With SevenNet-l3i5 (machine-learned potential), we obtain for Sc₈LiMg₃ (Cm) a G_Hill of 19.47 GPa, a Young's modulus (Voigt–Reuss–Hill average) of 51.51 GPa, a highest Γ-point phonon frequency of the simulation cell of 275.4 cm-1, a formation energy referenced to the Cmcm phases of Sc₂Mg and Sc₂Li of -0.905 meV per atom, a ν_VRH of 0.323 and a speed of sound (longitudinal, polycrystalline) of 5.394 km s⁻¹.
Calculations on Mg2STe (R3m) with SevenNet-l3i5+D3(BJ) (machine-learned potential) yield an average volume per atom of 27.2 Å3/atom.
With PBEsol, we obtain for BaBi₂S₂O₄ (C2) (remark: doubtful) an orientationally averaged effective hole mass (harmonic average) of 1.881 m0.
Calculations on Rb2KTlI4 (P2/m) with PBEsol yield an average volume per atom of 45.2 Å3/atom.
Calculations on LaTeF (P-6m2) with LDA yield a Debye temperature from elastic constants of 295.5 K.
Calculations on V5Ni (P2/m) (+0.5% biaxial strain in the (001) plane) with PBEsol+DMFT yield a maximum PM-phase persistent d-shell moment of 0.449 μB, a largest instantaneous d-shell magnetic moment of 1.964 μB and a m*/m_band of 1.374.
Calculations on Mn₂Al₂SiGe (Imma) with r2SCAN yield an average volume per atom of 14.4 Å3/atom.
With PET-MAD-S 1.6 (machine-learned potential), we obtain for BaAu₂P₄ (Fddd) ((010)-plane biaxial strain: -1%) (remark: without LO-TO splitting) a highest phonon wavenumber at q = 0 (without LO–TO splitting) of 444 cm-1.
Calculations on Cd₂SnS₂Se (P3m1) with PET-OMat-S (machine-learned potential) yield a G_Hill of 24.26 GPa, a Young's modulus (Voigt–Reuss–Hill average) of 63.84 GPa, a C11 of 87.75 GPa, a C12 of 43.46 GPa, a C13 of 40.92 GPa and a C33 of 93.18 GPa.
With SCAN+rVV10, we obtain for HfNb₂Se₆ (P3̄1m) an average volume per atom of 22.9 Å3/atom.
Calculations on Be2CuInS4 (I-42m) with HSE06 yield a computed min. direct gap of 2.877 eV.
Calculations on Cu₆TaVSe₈ (P4̄m2) with r2SCAN yield a computed band gap of 1.10 eV.